Computed values

According to PBE+D3(BJ), Hf3ZrS7Se [#8] (+1.2% uniaxial strain along [010]) has a longest distance from Zr to its first shell of neighbours of 2.687 Å and a mean transverse strain of -0.210 %.
At the DFT-PBE level, HfZr3O8 [#1] shows a longest distance from Zr to its first shell of neighbours of 2.298 Å.
At the DFT-PBEsol level, ZrPdNi2Si4 [#6] (+1.5% biaxial strain in the (001) plane) shows a longest distance from Zr to its first shell of neighbours of 3.256 Å and a strain normal to the (001) plane of -2.570 %.
According to DFT-PBEsol, Hf3Zr3N4 [#8] (-2% uniaxial strain along [001]) has a longest distance from Zr to its first shell of neighbours of 2.300 Å and a mean transverse strain of 0.536 %.
According to DFT-PBE, SnPbZr2O6 [#25] (+0.75% uniaxial strain along [010]) has a longest distance from Zr to its first shell of neighbours of 2.366 Å and a mean transverse strain of -0.287 %.
At the DFT-PBEsol level, Hf2Zr5CN6 [#8] (+1.2% biaxial strain in the (001) plane) shows a longest distance from Zr to its first shell of neighbours of 2.351 Å and a strain normal to the (001) plane of -0.839 %.
At the DFT-PBE level, Hf3ZrN4 [#65] (+1.5% uniaxial strain along [001]) shows a longest distance from Zr to its first shell of neighbours of 2.317 Å and a mean transverse strain of -0.419 %.
At the DFT-PBEsol level, lead zirconate [#38] (at 1.5 GPa) shows a longest distance from Zr to its first shell of neighbours of 2.193 Å and a change in volume of -1.082 %.
According to DFT-PBE, ZrNb5 [#10] (-0.75% uniaxial strain along [010]) has a longest distance from Zr to its first shell of neighbours of 3.427 Å and a mean transverse strain of 0.337 %.
According to DFT-PBEsol, Hf3ZrO8 [Amm2] (-1.6% uniaxial strain along [100]) has a longest distance from Zr to its first shell of neighbours of 2.083 Å and a mean transverse strain of 0.566 %.
According to DFT (r2SCAN), Sr2HfZrO6 [#14] (+2.4% biaxial strain in the (001) plane) has a longest distance from Zr to its first shell of neighbours of 2.144 Å and a strain normal to the (001) plane of -1.759 %.
At the DFT (r2SCAN) level, ZrMoIr2Si2 [#26] shows a longest distance from Zr to its first shell of neighbours of 3.418 Å.
At the DFT-PBEsol level, HfZrTi2O8 [Pm] (+1% uniaxial strain along [001]) shows a longest distance from Zr to its first shell of neighbours of 2.123 Å and a mean transverse strain of -0.421 %.
At the DFT-PBEsol level, ZrSi2O6 [C222] (-3% uniaxial strain along [010]) shows a longest distance from Zr to its first shell of neighbours of 1.944 Å and a mean transverse strain of 1.023 %.
According to DFT (r2SCAN), Hf5Zr5Pt6 [#38] (+0.5% biaxial strain in the (001) plane) has a longest distance from Zr to its first shell of neighbours of 3.454 Å and a strain normal to the (001) plane of -0.459 %.
At the DFT-PBE level, baddeleyite (zirconia) (-0.75% biaxial strain in the (001) plane) shows a longest distance from Zr to its first shell of neighbours of 2.287 Å and a strain normal to the (001) plane of 0.716 %.
According to PBE+D3(BJ), ZrPtS4 [P2/m] (-0.8% biaxial strain in the (100) plane) has a longest distance from Zr to its first shell of neighbours of 2.549 Å and a strain normal to the (100) plane of 0.652 %.
At the DFT-PBEsol level, ZrTiSi4 [#38] (at 12 GPa) shows a longest distance from Zr to its first shell of neighbours of 2.908 Å and a change in volume of -7.326 %.
At the DFT-PBE level, BaZrFe4P4 [#12] (-0.8% biaxial strain in the (100) plane) shows a longest distance from Zr to its first shell of neighbours of 3.192 Å and a strain normal to the (100) plane of 2.519 %.
At the DFT-PBEsol level, HfZrV2Si2Ge2 [Pmm2] shows a longest distance from Zr to its first shell of neighbours of 2.945 Å.
At the DFT-PBEsol level, Hf3ZrCN3 [#25] (-1% biaxial strain in the (001) plane) shows a longest distance from Zr to its first shell of neighbours of 2.308 Å and a strain normal to the (001) plane of 0.637 %.
According to DFT-PBEsol, Nb3ZrCN3 [Pm] (+1.2% biaxial strain in the (001) plane) has a longest distance from Zr to its first shell of neighbours of 2.298 Å and a strain normal to the (001) plane of -0.660 %.
At the DFT (r2SCAN) level, HfZrTiN3 [Imm2] (-1.6% uniaxial strain along [100]) shows a longest distance from Zr to its first shell of neighbours of 2.295 Å and a mean transverse strain of 0.405 %.
At the DFT (r2SCAN) level, Zr2Ti2NbN5 [#71] (+3% biaxial strain in the (100) plane) shows a longest distance from Zr to its first shell of neighbours of 2.315 Å and a strain normal to the (100) plane of -1.937 %.
At the DFT-PBE level, Zr2NTe [#25] (+3% biaxial strain in the (100) plane) shows a longest distance from Zr to its first shell of neighbours of 2.500 Å and a strain normal to the (100) plane of -1.680 %.
According to DFT (r2SCAN), ZrNb2TaSi8 [#21] (+2.4% biaxial strain in the (001) plane) has a longest distance from Zr to its first shell of neighbours of 3.321 Å and a strain normal to the (001) plane of -1.182 %.
At the DFT (r2SCAN) level, HfZr3N4 [Cmmm] shows a longest distance from Zr to its first shell of neighbours of 2.328 Å.
According to DFT-PBEsol, HZO [#59] (-2% biaxial strain in the (001) plane) has a longest distance from Zr to its first shell of neighbours of 2.053 Å and a strain normal to the (001) plane of 0.961 %.
According to DFT-PBEsol, ZrTiO4 [Pmma] (-4.5% biaxial strain in the (001) plane) has a longest distance from Zr to its first shell of neighbours of 2.239 Å and a strain normal to the (001) plane of 6.694 %.
At the DFT-PBE level, Co4HfZrSi4 [#65] (+1.5% uniaxial strain along [010]) shows a longest distance from Zr to its first shell of neighbours of 3.073 Å and a mean transverse strain of -0.409 %.
At the DFT-PBE level, CuZr [#8] (+1.5% biaxial strain in the (001) plane) shows a longest distance from Zr to its first shell of neighbours of 3.368 Å and a strain normal to the (001) plane of -1.788 %.
According to DFT (r2SCAN), ZrTi3Si3Ge [#6] (+2.4% biaxial strain in the (001) plane) has a longest distance from Zr to its first shell of neighbours of 2.939 Å and a strain normal to the (001) plane of -1.939 %.